Calculated properties

r2SCAN on r2SCAN+rVV10 geometries gives the reaction Si-CH3 + H2 → Si-H + CH4 of one molecule with one Si-CH3 bond in non-crystalline SiCN hydrogenated to 39 at.% H (cell formula Si₃₆N₂₂C₂₈H₅₄) (mean over 3 typical bonds) (remark: the same calculation in r2SCAN+rVV10 missed its lab check on reaction energies; the glass is a bond-switching model) a reaction energy (relative to the gas-phase molecule and pristine glass, by-product in the gas phase, negative if exothermic) of -0.38 eV. HSE06-D3(BJ)//r2SCAN+rVV10 predicts that the reaction O-[C4H12NSi]* + AlMe2(OiPr) → O-AlMe(OiPr)* + [C4H12NSi]Me (AlMe2(OiPr) = isopropoxodimethylaluminium) at a full inhibitor layer of bis(dimethylamino)dimethylsilane (bound by SiMe2(NMe2)2 + H* → SiC4H12N* + C2H7N; 1.8 per nm²), less one molecule per cell, on amorphous Al2O3 with 7.2 OH per nm² (1.11 nm² cell) (remark: not checked against measurements; one patch of a glass that a learned potential made; other bonds change too; the slab has a lower form) has a reaction energy to the adsorbed products, relative to the separated reactants of -2.05 eV and an overall reaction energy, separated reactants to separated products of -1.03 eV. HSE06-D3(BJ)//r2SCAN+rVV10 gives the reaction [C6H6N]* + HfCl4 → Cl* + [C6H6N]HfCl3 at a full inhibitor layer of aniline (bound by aniline + OH* → C6H6N* + H2O; 2.7 per nm²), less one molecule per cell, on Mo native oxide, modeled as a-MoO₃ with 4.1 OH/nm² (1.46 nm² cell) (remark: not checked against measurements; a structure isn't fully relaxed; one patch of a glass that a learned potential made) an overall reaction energy, separated reactants to separated products of 1.12 eV. RPBE//rev-vdW-DF2 predicts that the elementary step SiH₃N(C(CH₃)(NCH(CH₃)₂))(CH(CH₃)₂)* → SiH₂N(C(CH₃)(NCH(CH₃)₂))(CH(CH₃)₂)* + H* over CoSi₂(111) with Si termination (remark: not checked against measurements) has a ΔrE for separately adsorbed species of -1.53 eV.